- α-cristobalite SiO2(101) with 4.9 single silanols per nm², surface O atom (bonded to Si, and to Hf of the adsorbate; 0.3 Å below the adsorbate-free surface's top heavy atom) beside the adsorbed product of the step O-Hf(NEt2)3* + H → O-Hf(NEt2)2* + HNEt2 (earlier: Hf(NEt2)4 binds at O-H and loses NEt2 as HNEt2), coverage 0.61 per nm²: HSE06 ΔSCF on r²SCAN+rVV10 geometries (remark: its lab check passed, but had no case like this; the product may have lower forms) O 1s core-level binding energy (CLBE, from the surface's pre-adsorption vacuum level, aligned to one measured peak) 536.31 eV, ΔE$_B$(O 1s) relative to the substrate line -1.64 eV
- (-111)-oriented monoclinic HfO$_2$ after surface hydroxylation (2.3 × 10¹⁴ terminal and 2.3 × 10¹⁴ bridging OH groups/cm²), surface O atom (bonded to 3 Hf, and to Si of the adsorbate; 1.3 Å below the adsorbate-free surface's top heavy atom) beside the adsorbed product of the step O-Si(OEt)3* + H2O → O-Si(OH)(OEt)2* + EtOH (earlier: Si(OEt)4 binds at O-H and loses OEt as EtOH), surface concentration Γ = 0.76 nm⁻²: PBEsol ΔSCF on r²SCAN+rVV10 geometries (remark: its lab check passed, but had no case like this; the product may have lower forms) O 1s core-level binding energy (CLBE, from the surface's pre-adsorption vacuum level, aligned to one measured peak) 535.59 eV, ΔE$_B$(O 1s) relative to the substrate line 0.24 eV
- clean (10-10) surface of wurtzite ZnO, surface O atom (bonded to 3 Zn, and to B of the adsorbate; 0.1 Å above the adsorbate-free surface's top heavy atom) beside reacted BCl3 (split into BCl2 (on O and Zn) and Cl (on Zn)), surface concentration Γ = 0.75 nm⁻²: PBEsol ΔSCF on r²SCAN+rVV10 geometries (remark: its lab check passed, but had no case like this; other products may be lower) O 1s core-level binding energy (CLBE, from the surface's pre-adsorption vacuum level, aligned to one measured peak) 537.49 eV, ΔE$_B$(O 1s) relative to the substrate line 1.87 eV
- bare Ir(111), O atom (bonded to C and Ir, and to Ir of the surface; one of 3 alike) of intact adsorbed Ir(acac)3, coverage 0.63 per nm²: PBEsol ΔSCF on r²SCAN+rVV10 geometries (remark: its lab check passed, but had no case like this) E$_B$(O 1s) (E$_F$ = 0, calibrated to one experimental line) 531.53 eV
- hydroxylated anatase TiO2(001), with 4.7 terminal OH per nm², surface O atom (bonded to H and 2 Ti; 1.3 Å below the adsorbate-free surface's top heavy atom) beside intact adsorbed Si(nPr)Cl3, coverage 0.78 per nm²: r²SCAN ΔSCF on r²SCAN+rVV10 geometries (remark: its lab check passed, but had no case like this; the real surface's full reconstruction is left out) O 1s core-level binding energy (CLBE, from the surface's pre-adsorption vacuum level, aligned to one measured peak) 536.93 eV, ΔE$_B$(O 1s) relative to the substrate line 1.28 eV, initial-state contribution to the O 1s core-level shift relative to the substrate peak 0.26 eV, final-state contribution to the O 1s core-level shift relative to the substrate peak 1.02 eV
- bare a-Al$_2$O$_3$ surface, surface O atom (bonded to H and 2 Al; level with the adsorbate-free surface's top heavy atom) beside reacted EtSH (split into C2H5S (on Al) and H (on O)), surface concentration Γ = 0.90 nm⁻²: r²SCAN ΔSCF on r²SCAN+rVV10 geometries (remark: its lab check passed, but had no case like this; one small patch, and a learned potential made the glass; other products may be lower) O 1s core-level binding energy (CLBE, from the surface's pre-adsorption vacuum level, aligned to one measured peak) 538.82 eV, ΔE$_B$(O 1s) relative to the substrate line 1.95 eV, initial-state contribution to the O 1s core-level shift relative to the substrate peak 1.17 eV, final-state contribution to the O 1s core-level shift relative to the substrate peak 0.78 eV
- hydroxylated bixbyite In2O3(111), with 3.4 bridging OH per nm², surface O atom (bonded to 2 H and In; donating 2 H bonds to O; 0.7 Å above the adsorbate-free surface's top heavy atom) beside reacted hexafluoroacetylacetone (enol) (split into C5HF6O2 (on In) and H (on O)), coverage 0.56 per nm²: r²SCAN ΔSCF on r²SCAN+rVV10 geometries (remark: its lab check passed, but had no case like this; other products may be lower) O 1s core-level binding energy (CLBE, from the surface's pre-adsorption vacuum level, aligned to one measured peak) 538.15 eV, ΔE$_B$(O 1s) relative to the substrate line 4.28 eV, initial-state contribution to the O 1s core-level shift relative to the substrate peak 2.12 eV, final-state contribution to the O 1s core-level shift relative to the substrate peak 2.16 eV
- clean (111) surface of Cu$_2$O, surface O atom (bonded to 2 Cu, and to C of the adsorbate; 0.1 Å above the adsorbate-free surface's top heavy atom) beside intact adsorbed Mo(CO)6, surface concentration Γ = 0.81 nm⁻²: r²SCAN ΔSCF on r²SCAN+rVV10 geometries (remark: its lab check passed, but had no case like this; another termination may be more stable; the surface is metastable, as it has a lower form; partly dissociated, with a bond stretched by over 18%; includes a rearrangement of the slab; a bond of the surface opens; less sure, as electrons probably drifted into a level that the hole pulls down) O 1s core-level binding energy (CLBE, from the surface's pre-adsorption vacuum level, aligned to one measured peak) 536.92 eV, ΔE$_B$(O 1s) relative to the substrate line 1.19 eV, final-state contribution to the O 1s core-level shift relative to the substrate peak 0.70 eV